DFT results

non-crystalline HfO2 with 6.7 surface OH groups per square nanometer, reaction [C7H5O2]* + HfCl4 → Cl* + [C7H5O2]HfCl3* at a full inhibitor layer of benzoic acid (bound by PhCOOH + OH* → C7H5O2* + H2O; 5.0 per nm²), less one molecule per cell,, 1.19 nm² supercell | HSE06-D3(BJ)//r²SCAN+rVV10 (remark: not checked against measurements; in the adsorbed product the ligand only bridges to the surface; one patch of a glass that a learned potential made; other bonds change too) | ΔE_r for forming the adsorbed products from the non-interacting reactants: -0.42 eV